Calculated properties

## Mn3FeNi4 [#123]
DFT-PBEsol results
mass per unit volume: 8.161 g/cm³
average nearest-neighbor distance ⟨dNN⟩: 2.482 Å
a-axis lattice constant: 2.693 Å
lattice parameter c: 12.78 Å
mean radius of the first coordination shell around the nickel site: 2.586 Å